Computed values

At the PBEsol level, a (110) slab of rocksalt LaSe [Fm3̄m] (12.8 Å film) shows a work function of 2.45 eV. At the PET-OMat-S (machine-learned potential) level, the (100) surface of NbAs [I41md] (5.2 Å film) (remark: doubtful: the cell's symmetry or starting geometry may have kept it from a lower structure) shows a γ_surf of 2.17 J/m².